Calculated properties

| compound | case | theory | remark | initial-state O 1s binding-energy shift (relative to its element's mean in the defect-free film) [eV] | initial-state O 1s binding-energy shift (relative to the same atom without the defect) [eV] |
|---|---|---|---|---|---|
| non-crystalline Ga-Zn oxide of metal composition Ga:Zn = 1:5 | O atom (bonded to 1 Ga and 2 Zn; 3.03 Å from the defect) at an O vacancy (charge 0; the missing O was bonded to 1 Ga and 3 Zn; nearest metals Zn at 1.3 Å, Zn at 1.6 Å, Zn at 1.8 Å, Ga at 2.3 Å and Zn at 3.3 Å) | DFT-r2SCAN | not checked against measurements; a learned potential made the glass; with the core hole its sign may differ | -0.43 | -0.23 |